Calculated properties

wurtzite-phase Al0.67Sc0.33N (0001) layer between two grounded Si-terminated NiSi2 (111) contacts, 8 cation planes thick, ordered alloy with zigzag chains of the rarer cation, fluorite-type NiSi2 strained to fit the film, abrupt single-domain model, polarized from bottom to top, with one N vacancy in the outermost layer at the top interface, one per 83 Å², neutral cell by r2SCAN+rVV10 (remark: not checked against measurements) => d(vacancy–nearest Si) after relaxation 2.54 angstrom, d(vacancy–nearest Sc) after relaxation 2.34 angstrom, d(vacancy–nearest N) after relaxation 2.91 angstrom, d(vacancy–nearest Al) after relaxation 2.09 angstrom